HSE06 hybrid DFT gives the ruthenium interstitial in Al3GaP4 (No. 215) (an ordered alloy) (remark: a lower state may be missing; this method missed its lab check on levels) a no-phonon line energy for hole trapping by the defect in charge state 0 of 1.30 eV, a Franck–Condon relaxation energy on hole trapping by the 0 charge state of 0.23 eV, an average phonon energy for hole capture in charge state 0 of 38 meV, a lower limit on the Huang–Rhys factor for hole capture by a center of charge 0 of 6.1, a crossing-point barrier for nonradiative multiphonon hole capture by the center in charge state 0 of 1.24 eV and a peak photon energy emitted if hole capture by the 0 charge state is radiative of 1.07 eV.

HSE06 hybrid DFT predicts that Pd on Al's site in MgAl2O4 spinel (Fd-3m) has a no-phonon line energy for hole trapping by the defect in charge state -1 of 3.76 eV, a Franck–Condon relaxation energy on hole trapping by the -1 charge state of 1.39 eV, an average phonon energy for hole capture in charge state -1 of 66 meV, a lower limit on the Huang–Rhys factor for hole capture by a center of charge -1 of 21.0, a crossing-point barrier for nonradiative multiphonon hole capture by the center in charge state -1 of 1.00 eV and a peak photon energy emitted if hole capture by the -1 charge state is radiative of 2.36 eV.

HSE06 hybrid DFT gives a rhodium substitutional on aluminum in Al2SbAs (No. 115) (an ordered alloy) a no-phonon line energy for hole trapping by the defect in charge state -1 of 1.07 eV, a Franck–Condon relaxation energy on hole trapping by the -1 charge state of 0.20 eV, an average phonon energy for hole capture in charge state -1 of 26 meV, a lower limit on the Huang–Rhys factor for hole capture by a center of charge -1 of 7.5, a crossing-point barrier for nonradiative multiphonon hole capture by the center in charge state -1 of 0.98 eV and a peak photon energy emitted if hole capture by the -1 charge state is radiative of 0.88 eV.